An O atom (bonded to 2 In and 1 Ga; 2.03 Å from the defect) at interstitial H (charge -1; as a hydroxyl; nearest metals In at 2.6 Å, Ga at 2.6 Å, Ga at 3.1 Å, In at 3.3 Å and Ga at 3.4 Å) in low-density amorphous InGaZnO<sub>4</sub> (5.53 g/cm³) was studied in LAK on r2SCAN geometries (remark: such values missed their lab check; a learned potential made the glass; metals trap two of the electrons, and in HSE06 such forms are almost never as stable as charge +1), where its ¹⁷O QCC (C_Q) equals -3.03 MHz.

An O atom (bonded to 1 Ga and 3 Zn; 2.97 Å from the defect) at interstitial H (charge +1; as a hydroxyl; nearest metals Zn at 2.4 Å, Zn at 2.6 Å, Zn at 2.6 Å, Zn at 3.0 Å and Ga at 3.0 Å) in amorphous Ga-Zn oxide (Ga:Zn = 1:5) was studied in DFT-r2SCAN (remark: such values missed their lab check; a learned potential made the glass), where its ¹⁷O QCC (C_Q) equals -1.94 MHz and its electric field gradient asymmetry parameter equals 0.44.

Within DFT-r2SCAN, an O atom (bonded to 2 In, 1 Ga and 1 Zn; 2.88 Å from the defect) at interstitial H (charge -1; as a hydroxyl; nearest metals Ga at 2.4 Å, In at 2.6 Å, Ga at 2.6 Å, In at 3.0 Å and Zn at 3.1 Å) in amorphous 2:3:1 indium-gallium-zinc oxide (remark: such values missed their lab check; a learned potential made the glass; metals trap two of the electrons, and in HSE06 such forms are almost never as stable as charge +1) is found to have a ¹⁷O QCC (C_Q) of 2.27 MHz and an electric field gradient asymmetry parameter of 0.68.

An O atom (bonded to 2 In and 2 Zn; 2.89 Å from the defect) at interstitial H (charge -1; as a hydroxyl; nearest metals Zn at 2.3 Å, Zn at 2.5 Å, Zn at 2.6 Å, In at 2.9 Å and Zn at 2.9 Å) in amorphous 1:1:2 indium-gallium-zinc oxide was studied in HSE06 on r2SCAN geometries (remark: such values missed their lab check; a learned potential made the glass; it may ionize in a larger cell; metals trap two of the electrons, and in HSE06 such forms are almost never as stable as charge +1; includes a lasting rearrangement of the glass), where its ¹⁷O QCC (C_Q) equals -2.11 MHz.

An O atom (bonded to 3 Ga; 2.64 Å from the defect) at interstitial H (charge +1; as a hydroxyl; nearest metals Ga at 2.4 Å, Ga at 2.4 Å, Ga at 2.7 Å, Ga at 2.7 Å and Ga at 2.7 Å) in non-crystalline Ga<sub>2</sub>O<sub>3</sub> was studied in DFT-r2SCAN (remark: such values missed their lab check; a learned potential made the glass), where its ¹⁷O QCC (C_Q) equals 4.86 MHz and its electric field gradient asymmetry parameter equals 0.19.

Within DFT-r2SCAN, an O atom (bonded to 4 In at 2.07 to 2.28 Å) in amorphous InGaO_x (In/Ga = 2/1) (pristine, quenched model 2) (remark: such values missed their lab check; a learned potential made the glass) is found to have a ¹⁷O QCC (C_Q) of -1.80 MHz and an electric field gradient asymmetry parameter of 0.27.

Within HSE06 on r2SCAN geometries, an O atom (bonded to 1 In and 3 Zn; 3.45 Å from the defect) at interstitial H (charge +1; as a hydroxyl; nearest metals Zn at 2.4 Å, Zn at 2.5 Å, Zn at 2.6 Å, Zn at 2.6 Å and Zn at 2.7 Å) in amorphous InZnO_x (In/Zn = 1/5) (remark: such values missed their lab check; a learned potential made the glass; includes a lasting rearrangement of the glass) is found to have a ¹⁷O QCC (C_Q) of 2.17 MHz.

Within LAK on r2SCAN geometries, an O atom (bonded to 2 In and 2 Zn; 2.81 Å from the defect) at interstitial H (charge -1; as a hydroxyl; nearest metals Zn at 2.3 Å, Zn at 2.4 Å, In at 2.7 Å, Zn at 2.7 Å and Zn at 2.8 Å) in amorphous InZnO_x (In/Zn = 1/3) (remark: such values missed their lab check; a learned potential made the glass; it may ionize in a larger cell; metals trap two of the electrons, and in HSE06 such forms are almost never as stable as charge +1) is found to have a ¹⁷O QCC (C_Q) of 1.75 MHz.